Simulation summary

Calculations on a layer of atomic H on the Al-terminated θ-CuAl2(001) surface (9.6 H atoms/nm²) with BEEF-vdW on rescaled rev-vdW-DF2 geometries (remark: the same calculation in rev-vdW-DF2 missed its lab check on pure metals) yield a mean adsorption energy per H atom (H taken from gaseous ½ H2, negative if exothermic) of -0.01 eV.
With rev-vdW-DF2, we obtain for a layer of atomic H on the Si-terminated CoSi2(111) surface (10.1 × 10¹⁴ H atoms/cm²) (remark: this method missed its lab check on pure metals; the thin clean slab is slightly more stable with its upper planes slid) a mean adsorption energy per H atom (H taken from gaseous ½ H2, negative if exothermic) of -0.26 eV.
With rev-vdW-DF2, we obtain for a layer of atomic H on the Si-terminated tetragonal WSi2(112) surface (9.7 H atoms/nm²) (remark: this method missed its lab check on pure metals) a mean adsorption energy per H atom (H taken from gaseous ½ H2, negative if exothermic) of -0.43 eV.
With r2SCAN+rVV10 on rescaled rev-vdW-DF2 geometries, we obtain for a layer of atomic H on the Cu(111) surface (9.9 × 10¹⁴ H atoms/cm²) (remark: the same calculation in rev-vdW-DF2 missed its lab check on pure metals) a mean adsorption energy per H atom (H taken from gaseous ½ H2, negative if exothermic) of -0.33 eV.
Calculations on a layer of atomic H on the Al/Rh-terminated RhAl(110) surface (10.6 × 10¹⁴ H atoms/cm²) with RPBE on rescaled rev-vdW-DF2 geometries (remark: the same calculation in rev-vdW-DF2 missed its lab check on pure metals) yield a mean adsorption energy per H atom (H taken from gaseous ½ H2, negative if exothermic) of -0.18 eV.
Calculations on a layer of atomic H on the Ni/Si-terminated NiSi(111) surface (axes b < a < c, 10.4 H atoms/nm²) with RPBE on rescaled rev-vdW-DF2 geometries (remark: the same calculation in rev-vdW-DF2 missed its lab check on pure metals; metastable, as a structure with two adatoms bonded lies lower) yield a mean adsorption energy per H atom (H taken from gaseous ½ H2, negative if exothermic) of -0.10 eV.
Calculations on a layer of atomic H on the Si-terminated C54-TiSi2(111) surface (axes a < b < c, 10.3 H atoms/nm²) with r2SCAN+rVV10 on rescaled rev-vdW-DF2 geometries (remark: the same calculation in rev-vdW-DF2 missed its lab check on pure metals; the clean surface is partly reconstructed; the layer reconstructs the surface, and other reconstructions may be lower) yield a mean adsorption energy per H atom (H taken from gaseous ½ H2, negative if exothermic) of -0.20 eV.
With rev-vdW-DF2, we obtain for a layer of atomic H on the Si-terminated NiSi2(111) surface (9.8 × 10¹⁴ H atoms/cm²) (remark: this method missed its lab check on pure metals) a mean adsorption energy per H atom (H taken from gaseous ½ H2, negative if exothermic) of -0.18 eV.
Calculations on a layer of atomic H on the Mo(110) surface (14.3 × 10¹⁴ H atoms/cm²) with BEEF-vdW on rescaled rev-vdW-DF2 geometries (remark: the same calculation in rev-vdW-DF2 missed its lab check on pure metals) yield a mean adsorption energy per H atom (H taken from gaseous ½ H2, negative if exothermic) of -0.55 eV.
Calculations on a layer of atomic H on the Ru(0001) surface (10.5 × 10¹⁴ H atoms/cm²) with RPBE on rescaled rev-vdW-DF2 geometries (remark: the same calculation in rev-vdW-DF2 missed its lab check on pure metals; metastable, as a structure with another adatom moved lies lower) yield a mean adsorption energy per H atom (H taken from gaseous ½ H2, negative if exothermic) of -0.41 eV.